3C-SiC (F-43m, cubic), Mn atom occupying a C lattice site, charge +2, 3 unpaired electrons, Mn relaxed off the site, like an interstitial beside a vacancy, no free-carrier scattering, 1e20 defects/cm³ / PBEsol (partly with r2SCAN force constants) + T-matrix and Boltzmann transport (remark: the same calculation in r2SCAN missed its lab check on dopants that give free carriers; the defect's scattering is probably a little low; leaves out scattering by the defect's spin or reorientation; may not be converged in the phonon mesh; from a small supercell, whose images affect the defect strongly) / lattice thermal conductivity at 300 K (with only the defect's force-constant change) 174 W/(m K)